{"compound": "aqueous oxidation of the Si-H bond of Si(SiH3)2F-H (a cluster model of silicon) by H2O2 with NH3", "system": "multi-step oxidation pathway, 3 extra explicit waters, 1 mol L⁻¹ pre-associated etchant", "method": "ωB97M-V/SMD//B3LYP-D4", "remark": "this method missed its lab check; probably too high, as this functional overestimates saddles with a long O-O bond", "electronic energy of the second transition state relative to the separated reactants, H-O forms, Si-H breaks and O-O breaks [kJ mol⁻¹]": 8.8}
{"compound": "a-InGaZnO (In:Ga:Zn = 3:1:1)", "system": "O atom (bonded to 2 In and 2 Zn; 2.84 Å from the defect) at interstitial H (charge -1; as H on metal; nearest metals In at 1.9 Å, In at 2.2 Å, Ga at 2.8 Å, Zn at 2.9 Å and In at 2.9 Å)", "method": "DFT-r2SCAN", "remark": "not checked against measurements; a learned potential made the glass; usually not the lowest form at this charge; without the cell's charged background, about 0.2 eV higher per unit of positive charge; with the core hole its sign may differ", "O 1s binding energy shift without final-state effects, relative to the O average in the defect-free film [eV]": -0.30, "change in the atom's initial-state O 1s binding energy on introducing the defect [eV]": -0.41}
{"compound": "amorphous indium zinc oxide with an atomic In:Zn ratio of 1:3", "system": "Zn atom (bonded to 4 O; 3.49 Å from the defect) at an O vacancy holding one H (charge +1; as H on metal; the missing O was bonded to 4 Zn; nearest metals Zn at 1.9 Å, Zn at 2.0 Å, Zn at 2.1 Å, Zn at 2.7 Å and Zn at 3.4 Å)", "method": "DFT-r2SCAN", "remark": "such values missed their lab check; a learned potential made the glass", "⁶⁷Zn quadrupolar coupling constant C_Q [MHz]": -19.4, "EFG asymmetry parameter η": 0.52}
{"compound": "a 6-atom Nb cluster on bare MgO(100)", "system": "lowest form found, unreacted with the surface", "method": "rev-vdW-DF2", "remark": "the same calculation in r2SCAN+rVV10 missed its lab check; the program warned about an electronic state", "cluster binding energy per atom with respect to atoms in vacuum (> 0 if bound) [eV]": 5.02}
{"compound": "diffusion of indium in bulk iridium", "method": "DFT-r2SCAN", "remark": "this method missed its lab check", "activation energy for diffusion (including any defect formation energy) [eV]": 3.94}
{"compound": "ZrSiO4", "space_group": "I41/amd", "system": "Re on Zr's site", "method": "DFT-r2SCAN", "remark": "the spin is unsure", "number of unpaired electrons (q = +3)": 0.0, "number of unpaired electrons (q = +2)": 1, "number of unpaired electrons (q = +1)": 2, "number of unpaired electrons (q = 0)": 3, "number of unpaired electrons (q = -1)": 2, "number of unpaired electrons (q = -2)": 1}
{"compound": "4H-SiC", "system": "(Ti_Si + O_C) complex, 4H polytype, charge +1, spin 1/2, on the hexagonal site of C and the quasi-cubic site of Si, about Cs symmetry, nucleus: Si with 4 C at 1.86 to 1.91 Å, 3.24 Å from the atom with the most spin", "method": "DFT-HSE06", "remark": "the isotropic part lacks core polarization", "²⁹Si isotropic hyperfine coupling constant [MHz]": -40.4, "silicon-29 dipolar hyperfine coupling constant (A∥ − A_iso)/2 [MHz]": -1.72}
{"compound": "interstitial O near the interface of amorphous Al2O3 on amorphous SiO2", "system": "5.5 Å into the amorphous Al2O3 from interface 2, bonded to 1 O at charge +2, bonded to 2 Al at charge -2", "method": "TASK", "remark": "one site in one model; includes a wider rearrangement of the stack; not converged with the cell's size; an unsure charge correction; the same calculation in HSE06 missed its lab check", "U_eff (q = +1) [eV]": 0.90}